DFT results

When a neutral Sr vacancy (site 2 of 2) in Sr8Sb5Te (I-4) (28-atom cell) is calculated with r2SCAN, the average nearest-neighbor outward relaxation at the defect site is -0.058 Å and the max. displacement of host atoms is 0.463 Å.
We ran PET-OMat-S (machine-learned potential) on a neutral In vacancy (V_In) (site 1 of 2) in trigonal In₂Al₄N₅As (P3m1) (48-site supercell, all Δμ = 0 relative to the elemental phases) and found that its formation energy is 3.28 eV.
When a neutral Ba vacancy (V_Ba) in tetragonal Ba₂CuWO₆ (I4/mmm) (30-atom host supercell) is calculated with PBEsol+U (remark: doubtful: the run may have ended in a false, metastable or unconverged electronic or spin state), the total magnetic moment per cell is 0.002 Bohr magnetons and the highest spin magnetic moment among all atomic sites is 0.000 Bohr magnetons.
When the (112̄0) face of hexagonal ordered TaW₀.₅Mo₀.₅P₂ (P6̄m2) (d_slab = 6.5 Å) is calculated with r²SCAN+rVV10, the calculated bandgap energy is 0.00 eV.
We ran r2SCAN on a Zn substitutional on Ni (Zn_Ni) in rhombohedral Ni₃Pb₂S₂ (R3̄m) (1 out of 12) and found that its lattice constant a is 5.680 Å, its c-axis length is 13.66 Å, its average nearest-neighbor distance at the 2-coordinate dopant site is 2.239 Å and its lattice volume change on a per-atom basis is 1.905 %.
We ran r²SCAN+rVV10 on the (1 0 0) face of tetragonal SrNiGa₃ (I4mm) (d_slab = 8.5 Å) and found that its surface energy σ is 1.17 J/m2.
We ran PBEsol on monoclinic SnTe₅ (P2/m) (remark: without LO-TO splitting) and found that its maximum zone-center phonon frequency (no LO-TO splitting) is 138 1/cm.
When the (1 0 0) face of orthorhombic La₃Cu (Imm2) (d_slab = 3.6 Å) is calculated with r2SCAN, the surface energy σ is 0.93 J/m2.
We ran LDA on tetragonal BaCu₂InS₄ (I4̄2m) and found that its mean density of states in a window of roughly ±0.4 eV centred on EF is 0.349 states/eV per atom.
When the (1 0 0) face of tetragonal AgAl₃ (P4/nmm) (d_slab = 12.9 Å) is calculated with EAM (force field), the surface energy σ is 1.08 J/m2.
We ran SOGGA on a neutral Mg vacancy in Mg2CuAs2O8 (P-1) (26-atom cell) and found that its total magnetic moment per cell is 0.000 Bohr magnetons and its highest spin magnetic moment among all atomic sites is 0.000 Bohr magnetons.
When a neutral Ir vacancy (V_Ir) in trigonal Ir₂Al₃ (P3̄m1) (45-atom host supercell) is calculated with SCAN+rVV10, the mean density of states in a window of roughly ±0.4 eV centred on EF is 0.451 states/eV per atom.
When a Zn substitutional on Cu (Zn_Cu) in wurtzite-stannite Cu₂CdSiS₄ (1 out of 8) is calculated with LDA, the calculated maximum gap around the Fermi energy is 1.078 eV and the calculated highest occupied to lowest unoccupied eigenvalue gap is 0.000 eV. As measured, undoped Cu2CdSiS4 (wurtz-stannite, Pmn21) has a band gap of 2.45 eV (300 K, indirect).
When the (1 0 0) face of monoclinic hafnium dioxide (d_slab = 10.0 Å) is calculated with HSE06, the surface energy σ is 1.81 J/m2.
When a neutral Mg vacancy (V_Mg) (12-fold site) in hexagonal CaMg₆Zn₆ (P6/mmm) (39-site supercell, all Δμ = 0 relative to the elemental phases) is calculated with r2SCAN, the formation energy is 0.56 eV.
We ran TM on monoclinic CoTeI (C2/m) (remark: doubtful: it includes the strain energy of another functional's geometry) and found that its E_f is -0.29 eV/atom.
We ran r²SCAN+D3(BJ)-ATM+SOC on trigonal PtCu₂ (P3̄m1) and found that its atomic volume is 12.9 A^3/atom.
We ran LDA on monoclinic Ag₂PdO₂ (C2/m) and found that its calculated maximum gap around the Fermi energy is 0.428 eV and its calculated highest occupied to lowest unoccupied eigenvalue gap is 0.428 eV.
When a two-dimensional crystal of orthorhombic ordered CoTeCl₀.₅Br₀.₅ (Pmm2) (1L) is calculated with rVV10, the magnetic moment per atom is 0.04 μB per atom.
We ran HLE16 on the (1 0 0) face of monoclinic ordered SnS₀.₂Se₀.₈ (C2/m) (d_slab = 12.1 Å) and found that its calculated bandgap energy is 1.29 eV.
We ran PBEsol on a Si substitutional on P (Si_P) (site 1 of 5) in orthorhombic ordered In₀.₃₇₅Ga₀.₆₂₅P (Amm2) (1 out of 16) and found that its calculated maximum gap around the Fermi energy is 0.668 eV and its calculated highest occupied to lowest unoccupied eigenvalue gap is 0.000 eV.
When a neutral native In interstitial (Inᵢ) in orthorhombic ordered YSc₀.₅In₀.₅N₂ (Pmm2) (32-site supercell, all Δμ = 0 relative to the elemental phases) is calculated with MACE-MPA-0+D3(BJ) (machine-learned potential), the formation energy is 7.70 eV.
When the (1 1 0) face of tetragonal Y₅CuGa₄ (P4/mmm) (d_slab = 7.4 Å) is calculated with HISS (remark: doubtful: it includes the strain energy of another functional's geometry), the surface energy σ is 1.11 J/m2.
We ran r2SCAN on BaAgI3 (C2/m) and found that its E_f is -1.49 eV/atom.